Calculated properties

ZrSn₂ (space group Fddd) | linear response in PBEsol | λep: 0.26
Y₃Al₄C₅ (space group P6₃/mmc) | r²SCAN | ρ_calc: 4.46 g cm⁻³ | energy relative to competing phases: 8 meV per atom | cohesive energy per atom: 5.87 eV per atom | N(EF): 0.13 per eV per atom
Mg₉Se₈I₂ (space group P4̄m2) | r2SCAN+rVV10 | computed bandgap: 2.86 eV
LaSeCl (space group Pnma) | r2SCAN+rVV10 | volume per atom: 25.1 Å3/atom
Ba₂CuPdF₂ (space group R3m) | r²SCAN | ρ_calc: 5.90 g cm⁻³ | energy relative to competing phases: 104 meV per atom | cohesive energy per atom: 4.49 eV per atom | N(EF): 0.18 per eV per atom
NiCr₂Se₄ (space group C2/m) | r²SCAN | m*_DOS,e: 1.66 m_e | minimum directional electron effective mass: 0.92 m_e | electron effective mass in the heaviest direction: 2.72 m_e | vertical energy gap from the conduction band edge to the next band up: 0.34 eV | density of states effective mass of holes mdh: 1.13 m_e | mh* along the lightest direction: 0.60 m_e
bismuth orthoniobate (space group I4₁/a) | r²SCAN | hole effective mass in the heaviest direction: 7.77 m_e | energy separation to the next band at the valence band maximum: 0.34 eV | minimum energy separation to the next conduction band for states near the CBM: 0.22 eV | smallest separation ΔE_min to the next band for near-edge hole states: 0.00 eV
BeGa₂Te₄ (space group I4̄) | r2SCAN+rVV10 | volume per atom: 28.3 Å3/atom
zinc-blende ZnPo | Boltzmann equation in r2SCAN+rVV10 | mean phonon thermal conductivity κph at 300 K calculated using r2SCAN with van der Waals corrections: 10.64 W m⁻¹ K⁻¹
As₄O₄Cl₄ (space group I4̄) | r2SCAN+rVV10 | heat of formation: -1.08 eV per atom
ZrCu₂Si₂ (space group I4/mmm) | r²SCAN | lowest plasma frequency ωp along any direction: 2.73 eV | maximum directional plasma frequency ωp,max: 3.07 eV | rms electron velocity at the Fermi level: 4.70 10⁵ m/s | bulk resistivity times mean free path, ρ0λ: 29.8 10⁻¹⁶ Ω m² | ρλ along the best axis: 28.6 10⁻¹⁶ Ω m² | ρ × λ (worst-case axis): 32.5 10⁻¹⁶ Ω m²
Zr₂B₂C (space group R3̄m) | PBEsol | resistivity ρ at 300 K: 7.0 uOhm cm